Simulation summary

Cu2Ga5O2N (Pmm2, #25) by DFT-r2SCAN -> ΔE_f -0.58 eV atom⁻¹
TlNiInI6 (P21/c) by r²SCAN+U -> magnetic moment 0.00 μ_B/atom
KNaMoO4 (Pnma, #62), (001) face by DFT-r2SCAN -> IP 6.10 eV
lanthanum indium oxide (P6_3/mmc, #194) by DFT-HSE06 -> calculated direct gap E_g^dir 3.98 eV, density 6.42 g/cm³, formation energy with respect to competing phases 9 meV atom⁻¹